Simulation summary

Within r2SCAN, a Ga atom (bonded to 5 O; 3.72 Å from the defect) at interstitial H (charge -1; as H on metal; nearest metals Zn at 1.6 Å, Zn at 1.7 Å, In at 2.3 Å, Ga at 3.3 Å and Zn at 3.5 Å) in a-InGaZnO4 at a low density of 5.53 g/cm³ (remark: not checked against measurements; a learned potential made the glass; usually not the lowest form at this charge; without the cell's charged background, about 0.2 eV higher per unit of positive charge; with the core hole its sign may differ) is found to have an initial-state contribution to the Ga 1s binding energy shift from the average over Ga atoms in the defect-free film of 0.07 eV and a change in the atom's initial-state Ga 1s binding energy on introducing the defect of -0.09 eV.